Simulation summary

m-ZrO2 (111) slab in vacuum (P21/c, 6 cation layers), clean surfaces, 1 Sr substituting for Zr and 1 O vacancy per 49 Å² cell, dopants in the surface cation layer by r2SCAN on r2SCAN+rVV10 geometries (remark: the same calculation in r2SCAN+rVV10 missed its lab check) => energy of segregation from the centre of the film (negative if favourable) -1.947 eV per Sr
a free-standing (101) film of 6 cation layers cut from anatase (I41/amd) TiO2, 2×1 cell, bare, doped with 1 Sr for Ti and 1 O vacancy per 39 Å² cell, dopants in the second cation layer by one-shot HSE06 on r2SCAN+rVV10 orbitals and geometries (remark: the same calculation in r2SCAN+rVV10 missed its lab check) => energy of segregation from the centre of the film (negative if favourable) -0.835 eV per Sr